Simulation summary

Calculations on the (11-20) surface of Fe2SeTe (P-6m2) (5.8 Å film) with PBEsol yield a N(E) within ~0.2 eV of EF of 0.970 states/eV per atom, a spin polarisation near the Fermi level of -45.34 % and a largest on-site spin moment of 1.622 Bohr magnetons.

Calculations on the (110) surface of Heusler VMn2Al (Fm-3m) (4.1 Å film) with r²SCAN (remark: doubtful) yield a N(E) within ~0.2 eV of EF of 0.549 states/eV per atom, a spin polarisation near the Fermi level of -36.23 % and a largest on-site spin moment of 3.020 Bohr magnetons.

With PW91, we obtain for the (111) surface of Co (Fm-3m) (16.0 Å film) a N(E) within ~0.2 eV of EF of 1.005 states/eV per atom, a spin polarisation near the Fermi level of -69.23 % and a largest on-site spin moment of 1.734 Bohr magnetons.

Calculations on the (11-20) MoRh surface (P-6m2, hexagonal) (8.2 Å thick layer) with PBE yield a N(E) within ~0.2 eV of EF of 1.232 states/eV per atom.

With PBE+D3(BJ), we obtain for a two-dimensional structure of In3Te4 (R-3m, rhombohedral) (1 ML) a N(E) within ~0.2 eV of EF of 0.196 states/eV per atom.

With revPBE, we obtain for a (001) surface slab of TaC (tantalum carbide) (~11 Å thick) a N(E) within ~0.2 eV of EF of 0.344 states/eV per atom.

With r²SCAN, we obtain for the (001) HfSi6Ta2 surface (C222, orthorhombic) (19.9 Å thick layer) a N(E) within ~0.2 eV of EF of 0.383 states/eV per atom.

With rSCAN, we obtain for the (0001) surface of Pt2Si3 (P63/mmc) (18.0 Å film) a N(E) within ~0.2 eV of EF of 0.284 states/eV per atom.

Calculations on the (110) C3HfNbTa surface (I4mm, tetragonal) (9.0 Å thick layer) with r2SCAN+D3(BJ)-ATM yield a N(E) within ~0.2 eV of EF of 0.227 states/eV per atom.

With revPBE, we obtain for the (010) Mo2Si8TaW surface (Cmm2, orthorhombic) (7.9 Å thick layer) a N(E) within ~0.2 eV of EF of 0.440 states/eV per atom.

With PBE, we obtain for the (11-20) surface of PtCoOSe (R3m) (9.2 Å film) a N(E) within ~0.2 eV of EF of 0.849 states/eV per atom.

With WC, we obtain for rocksalt zirconium nitride (Fm-3m, cubic) a N(E) within ~0.2 eV of EF of 0.324 states/eV per atom and a ⟨vF⟩ of 10.41 10⁵ m/s.